Computed values

1. LuAlO3 in Pnma, (010) surface, ending in half a plane of LuO over O, from the bulk band edges: DFT (r2SCAN) EA -0.92 eV